DFT results

Within DFT (PBEsol), the (001) facet of cubic niobium carbide (slab thickness = 17.9 Å) is found to have a density of states within about 0.2 eV of the Fermi level of 0.392 states/eV per atom.

The (100) facet of orthorhombic NiSn (#62) (slab thickness = 8.8 Å) was studied in r²SCAN+rVV10 (remark: doubtful), where its density of states within about 0.2 eV of the Fermi level equals 0.703 states/eV per atom.

A nanosheet of monoclinic HfSnS₂Se₂ (#10) (1 layer thick) was studied in PBE+D3(BJ) (remark: doubtful), where its density of states within about 0.2 eV of the Fermi level equals 0.131 states/eV per atom.

Within DFT (PBE), the (010) facet of orthorhombic Pd₂Ga (#62) (slab thickness = 6.2 Å) is found to have a density of states within about 0.2 eV of the Fermi level of 0.443 states/eV per atom.

Within PW91, the (110) facet of B2 cobalt aluminide (#221) (slab thickness = 8.0 Å) is found to have a density of states within about 0.2 eV of the Fermi level of 0.701 states/eV per atom.

The (110) surface of PtNiGeSi (Pmm2) (9.5 Å film) was studied in WC, where its density of states within about 0.2 eV of the Fermi level equals 0.234 states/eV per atom.

Within DFT (PBE), the (110) surface of RuPtAuCu (Pmm2) (9.0 Å film) is found to have a density of states within about 0.2 eV of the Fermi level of 1.144 states/eV per atom, a spin polarisation near the Fermi level of 3.81 % and a largest spin moment on one atom of 0.332 μB.

The (100) surface of TaWMo (Fmm2) (6.3 Å film) was studied in DFT (PBE), where its density of states within about 0.2 eV of the Fermi level equals 1.380 states/eV per atom.

C11b Cr₂Al was studied in DFT (PBEsol), where its density of states within about 0.2 eV of the Fermi level equals 0.857 states/eV per atom and its mean Fermi velocity equals 2.731 10⁵ m/s.

The (001) facet of C54-titanium disilicide (slab thickness = 4.2 Å) was studied in r2SCAN meta-GGA, where its density of states within about 0.2 eV of the Fermi level equals 0.669 states/eV per atom.

Within DFT (PBE), a (010)-cut slab of Zn₂Al₃ (around 14 Å thick, {110} surface in the parent cubic setting, substitutional In on the outermost Al sites) (remark: doubtful) is found to have a density of states within about 0.2 eV of the Fermi level of 0.386 states/eV per atom.

The (10-10) facet of hexagonal dimanganese phosphide (Mn₂P) (#189) (slab thickness = 20.8 Å) was studied in r2SCAN meta-GGA, where its density of states within about 0.2 eV of the Fermi level equals 0.661 states/eV per atom, its spin polarisation near the Fermi level equals -50.16 % and its largest spin moment on one atom equals 3.184 μB.

Within PBE+D3(BJ), monoclinic HfZrSe₃Te (#6) (remark: doubtful) is found to have a density of states within about 0.2 eV of the Fermi level of 0.146 states/eV per atom.

The (10-10) facet of B35 iron germanide (slab thickness = 5.7 Å) was studied in DFT-LDA, where its density of states within about 0.2 eV of the Fermi level equals 0.761 states/eV per atom, its spin polarisation near the Fermi level equals -39.66 % and its largest spin moment on one atom equals 2.021 μB.

The (11-20) surface of TiNbCN (R3m) (4.6 Å film) was studied in DFT (PBEsol) (remark: doubtful), where its density of states within about 0.2 eV of the Fermi level equals 0.469 states/eV per atom.

The (010) facet of orthorhombic titanium monosilicide (TiSi) (#65) (slab thickness = 6.3 Å) was studied in DFT (PBE), where its density of states within about 0.2 eV of the Fermi level equals 0.757 states/eV per atom.

The (11-20) facet of rhombohedral ZnSiSb₂ (#160) (slab thickness = 10.7 Å) was studied in DFT (PBEsol), where its density of states within about 0.2 eV of the Fermi level equals 0.268 states/eV per atom.

Within DFT (PBEsol), rhombohedral Cd₂SSe (#166) (remark: doubtful) is found to have a density of states within about 0.2 eV of the Fermi level of 0.123 states/eV per atom.

Within DFT (PBEsol), NbWMo (Fmm2) is found to have a density of states within about 0.2 eV of the Fermi level of 0.493 states/eV per atom and a mean Fermi velocity of 7.843 10⁵ m/s.

gamma-TiAl (P4/mmm) was studied in WC, where its density of states within about 0.2 eV of the Fermi level equals 0.922 states/eV per atom and its mean Fermi velocity equals 3.626 10⁵ m/s.

The (11-20) facet of rhombohedral Hf₂ZrCN (#160) (slab thickness = 8.1 Å) was studied in r2SCAN meta-GGA, where its density of states within about 0.2 eV of the Fermi level equals 0.720 states/eV per atom.

Within r2SCAN meta-GGA, the (010) facet of orthorhombic ZrSn₂ (#70) (slab thickness = 12.1 Å) is found to have a density of states within about 0.2 eV of the Fermi level of 0.492 states/eV per atom.

Within DFT (PBEsol), the (110) facet of full-Heusler Co₂FeSi (slab thickness = 7.8 Å) is found to have a density of states within about 0.2 eV of the Fermi level of 0.619 states/eV per atom, a spin polarisation near the Fermi level of -17.63 % and a largest spin moment on one atom of 2.865 μB.

The (100) surface of WMoSi4 (C2/m) (15.7 Å film) was studied in DFT (PBE), where its density of states within about 0.2 eV of the Fermi level equals 0.316 states/eV per atom.

The (100) facet of orthorhombic barium monosilicide (BaSi) (#63) (slab thickness = 4.9 Å) was studied in r²SCAN+SOC, where its density of states within about 0.2 eV of the Fermi level equals 1.112 states/eV per atom.

The (100) facet of orthorhombic ZrNiSi₂ (#31) (slab thickness = 3.9 Å) was studied in DFT-LDA, where its density of states within about 0.2 eV of the Fermi level equals 0.445 states/eV per atom.

The (11-20) facet of rhombohedral CoNiGeSi₃ (#160) (slab thickness = 7.7 Å) was studied in DFT (PBE), where its density of states within about 0.2 eV of the Fermi level equals 0.438 states/eV per atom.

Within r2SCAN meta-GGA, Ag2PdSn (P3m1) (remark: doubtful) is found to have a density of states within about 0.2 eV of the Fermi level of 0.346 states/eV per atom and a mean Fermi velocity of 7.347 10⁵ m/s.

VNbC2 (P-6m2) was studied in r2SCAN meta-GGA, where its density of states within about 0.2 eV of the Fermi level equals 0.479 states/eV per atom and its mean Fermi velocity equals 4.340 10⁵ m/s.

Within DFT (PBEsol), the (10-10) surface of Mn3FeTe4 (P-3m1) (10.6 Å film) is found to have a density of states within about 0.2 eV of the Fermi level of 0.792 states/eV per atom, a spin polarisation near the Fermi level of -8.85 % and a largest spin moment on one atom of 3.696 μB.

Within DFT (PBEsol), the (010) facet of orthorhombic TiIrSi (#62) (slab thickness = 5.8 Å) is found to have a density of states within about 0.2 eV of the Fermi level of 0.799 states/eV per atom.

Within SCAN, a (001)-cut slab of TiAl₄ (parent-cubic {310} orientation, with a thickness of about 10 Å) is found to have a density of states within about 0.2 eV of the Fermi level of 0.568 states/eV per atom.